DFT results

substrate-free HfO2 film 5 cation layers thick, cut parallel to the (111) plane of the non-polar Pbcn crystal, indices w.r.t. 4.9×5.7×5.2 Å cell, O swapped for 2 F on both sides, 2× per side per 48 Å² by one-shot HSE06 on r²SCAN+rVV10 orbitals and geometries (remark: not checked against measurements; the k-mesh can miss a band edge) → ionisation energy (mean of both faces) 9.83 eV, electron affinity (mean of both faces) 3.28 eV, theoretical band gap (counting any surface states) 6.55 eV